formula	space group	method	result
TaNbO5	Cc	DFT-r2SCAN	mean Bader basin volume V_Bader of Ta 9.2 Å3; mean Bader basin volume V_Bader of Nb 9.9 Å3; mean Bader basin volume V_Bader of O 14.4 Å3
Zn2NBr	Pna2_1	DFT-r2SCAN	E(VB) − E(VB−1) 0.00 eV
Ca3ScAg4	P4/mmm	DFT-r2SCAN	mean Bader basin volume V_Bader of Ca 15.0 Å3; mean Bader basin volume V_Bader of Sc 12.6 Å3; mean Bader basin volume V_Bader of Ag 32.8 Å3
ScPt2Si3	C2/m	DFT-r2SCAN	intensity reflection coefficient at 450 nm 49 %; intensity reflection coefficient at 550 nm 49 %; intensity reflection coefficient at 633 nm 50 %; intensity reflection coefficient at 650 nm 51 %